According to DFT-r2SCAN, the neutral point defect V_{Ni} (site 1 of 2) in RhCo₂Ni₃Al₆ (space group #123) (48-atom cell) has a mean outward relaxation of the nearest neighbours around the defect of -0.058 angstrom and a maximum host-atom displacement of 0.073 angstrom. At the DFT-r2SCAN level, the neutral point defect V_{Mg} (site 2 of 2) in MgCdZnSe₃ (space group #156) (48-atom cell) shows a mean outward relaxation of the nearest neighbours around the defect of -0.111 angstrom and a maximum host-atom displacement of 0.290 angstrom. At the DFT-r2SCAN level, a neutral Mg-on-Hf antisite in MgHfAl2 (space group P4/mmm) (32-atom cell) shows a mean outward relaxation of the nearest neighbours around the defect of 0.005 angstrom and a maximum host-atom displacement of 0.053 angstrom. According to DFT-r2SCAN, a neutral Pd vacancy in Ba8Pd3Cu (space group R-3m) (24-atom cell) has a mean outward relaxation of the nearest neighbours around the defect of 0.104 angstrom and a maximum host-atom displacement of 0.114 angstrom.